DFT results

r2SCAN run on tetragonal Fe4Ge (I4/m) finished: intensity reflection coefficient at 450 nm = 50 %, intensity reflection coefficient at 550 nm = 53 %, intensity reflection coefficient at 633 nm = 53 %, intensity reflection coefficient at 650 nm = 54 %
r2SCAN run on tetragonal Al5Co2PdTi2 (P4/mbm) finished: intensity reflection coefficient at 450 nm = 46 %, intensity reflection coefficient at 550 nm = 55 %, intensity reflection coefficient at 633 nm = 57 %, intensity reflection coefficient at 650 nm = 58 %
r2SCAN run on hexagonal C2SnTeZr4 (P-6m2) finished: intensity reflection coefficient at 450 nm = 42 %, intensity reflection coefficient at 550 nm = 47 %, intensity reflection coefficient at 633 nm = 47 %, intensity reflection coefficient at 650 nm = 48 %
r2SCAN run on orthorhombic AgMg2Pd3 (Cmmm) finished: intensity reflection coefficient at 450 nm = 55 %, intensity reflection coefficient at 550 nm = 58 %, intensity reflection coefficient at 633 nm = 62 %, intensity reflection coefficient at 650 nm = 63 %
r2SCAN run on tetragonal IrMg2Pt (P4/mmm) finished: intensity reflection coefficient at 450 nm = 57 %, intensity reflection coefficient at 550 nm = 67 %, intensity reflection coefficient at 633 nm = 68 %, intensity reflection coefficient at 650 nm = 68 %
r2SCAN run on Ti4FeN2 (Cmcm) finished: intensity reflection coefficient at 450 nm = 51 %, intensity reflection coefficient at 550 nm = 53 %, intensity reflection coefficient at 633 nm = 56 %, intensity reflection coefficient at 650 nm = 56 %
r2SCAN run on hexagonal C2Hf3In (P63/mmc) finished: intensity reflection coefficient at 450 nm = 46 %, intensity reflection coefficient at 550 nm = 49 %, intensity reflection coefficient at 633 nm = 46 %, intensity reflection coefficient at 650 nm = 46 %
r2SCAN run on orthorhombic Co2PPd (Cmcm) finished: intensity reflection coefficient at 450 nm = 49 %, intensity reflection coefficient at 550 nm = 55 %, intensity reflection coefficient at 633 nm = 57 %, intensity reflection coefficient at 650 nm = 57 %